Computed values

HfO2(001) (monoclinic, clean surface), F atom (bonded to W; one of 2 alike) of intact adsorbed WF6, adsorbed at a surface density of 0.95 × 10¹⁴ per cm² by r2SCAN on r2SCAN+rVV10 geometries (remark: the surface is metastable, as it has a lower form; at best metastable, as a reacted form is lower; a bond of the surface opens; less sure, as electrons probably drifted into a level that the hole pulls down) => Bader charge of F (with the core hole, counting its charge) 0.08 e, adsorbate's gain of Bader electrons with the core hole (which overstates the charge transfer) 0.32